DFT results

Within r2SCAN, Mg at the Σ11 (113)[1-10] symmetric tilt grain boundary in fcc Rh (replacing Rh, 2.78 solute atoms per nm²) is found to have a minimum Mg–Rh separation of 2.70 Å, a net atomic charge of the Mg solute from Bader analysis of 1.61 e and an expansion normal to the boundary relative to the clean boundary of 0.03 Å.